Computed values

DFT (r2SCAN) gives tellurium-doped Hf0.5Zr0.5O2, monoclinic P21/c polymorph, 3.12% cation-site doping (fully relaxed, single Zr16Hf15TeO64 SQS) (remark: not checked against measurements) a calculated E_g (counting any defect levels) of 3.61 eV. HSE06 on r²SCAN+rVV10 geometries predicts that wurtzite GaN with In on 33.3% of the cation sites ((0001) film at -3% biaxial strain, one quasi-random Ga32In16N48 cell) (remark: this method missed its lab check) has a calculated E_g (counting any defect levels) of 2.14 eV. HSE06 on r²SCAN+rVV10 geometries gives a 5-layer stack of GaS in AbbA BccB AbbA BccB AbbA stacking (anion positions in capital letters, lowest atomic plane first) (remark: not checked against measurements) a calculated E_g of 2.52 eV. DFT (r2SCAN) predicts that cubic zinc-blende Al0.67Sc0.33N with Si substituted on 12.5% of the cation sites and 4.17% of the cation sites left vacant for charge compensation (fully relaxed, single Al24Sc16Si6N48 SQS) (remark: the same calculation in HSE06 missed its lab check) has a calculated E_g (counting any defect levels) of 2.26 eV. DD-PBE0 on r²SCAN+rVV10 geometries predicts that perovskite SrSnO3 ((110) film at 0% biaxial strain, space group Pnma) (remark: not checked against measurements; functionals give different space groups) has a calculated E_g of 4.14 eV. DFT (r2SCAN) gives antipolar orthorhombic (Pbca) ZrO2 with Sc on 12.5% of the cation sites and Ta on 12.5% of the cation sites (stress-free, one quasi-random Zr24Sc4Ta4O64 cell) (remark: not checked against measurements) a calculated E_g (counting any defect levels) of 3.99 eV. HSE06 on r²SCAN+rVV10 geometries gives the P4mm polymorph of BaTiO3 in the bulk (at -2.2% biaxial strain in its (001) plane) (remark: not checked against measurements) a calculated E_g of 3.41 eV. optB86b-vdW predicts that a bilayer of GaSe-type In2SSe (S-In-In-Se from the bottom) on InSe in AbbA BccB stacking (registry given bottom first, anions in caps, strained to a shared lattice constant a) (remark: not checked against measurements) has a calculated E_g of 1.06 eV. DFT (LDA) predicts that perovskite SrTiO3 with 4 Ba for Sr in 8 formula units (one quasi-random cell, (110) film at +2% biaxial strain, space group Cc) (remark: not checked against measurements; for one orientation of the dopants) has a calculated E_g of 2.00 eV. hybrid DFT (HSE06) gives polar orthorhombic (Pca21) Hf0.5Zr0.5O2 with Y on 3.12% of the cation sites, Sc on 3.12% of the cation sites and compensating vacancies on 1.56% of the O sites (stress-free, one quasi-random Hf15Zr15YScO63 cell) (remark: not checked against measurements) a calculated E_g (counting any defect levels) of 5.11 eV. DFT (LDA) gives polar orthorhombic (Pca21) ZrO2 with Ce on 6.25% of the cation sites, with the dopants filling adjacent cation planes in turn, normal to the polar phase's c axis (stress-free, Zr30Ce2O64 cell) (remark: not checked against measurements) a calculated E_g (counting any defect levels) of 2.17 eV. HSE06 on r²SCAN+rVV10 geometries gives rutile TiO2 with 2 Ti replaced by La and 1 oxygen vacancy in a supercell of 8 formula units (lowest-energy configuration found, zero stress, space group P1) (remark: not checked against measurements; the rutile cell is probably only metastable; the rutile cell is partly reconstructed) a calculated E_g of 4.32 eV. HSE06 on r²SCAN+rVV10 geometries predicts that Mg and Si co-doped wurtzite AlN (16.7% and 16.7% of cation sites, respectively) (fully relaxed, single Al32Mg8Si8N48 SQS) (remark: this method missed its lab check) has a calculated E_g (counting any defect levels) of 4.29 eV. DFT (LDA) gives layered hexagonal (held flat) ZnO with Ca on 50% of the cation sites (stress-free, one quasi-random Zn24Ca24O48 cell) (remark: the same calculation in HSE06 missed its lab check) a calculated E_g (counting any defect levels) of 1.91 eV. HSE06 on r²SCAN+rVV10 geometries gives the 180° domain wall on the (21-30) plane in wurtzite CdS (at +3% biaxial strain transverse to the polar axis, IDB* domain wall, kink-to-kink distance 2½ cells, step carried by the kinks already present) (remark: not checked against measurements; small changes of the gap are unreliable) a calculated E_g (of a single domain, on the supercell's k-mesh) of 2.05 eV, a calculated E_g (with the walls, on the supercell's k-mesh) of 2.05 eV, a ΔE_VBM relative to a single domain of 0.02 eV and a conduction band offset relative to a single domain of 0.01 eV. HSE06 on r²SCAN+rVV10 geometries predicts that wurtzite Ga0.75Sc0.25N with La on 12.5% of the cation sites (stress-free, one quasi-random Ga30Sc12La6N48 cell) (remark: this method missed its lab check) has a calculated E_g (counting any defect levels) of 2.92 eV.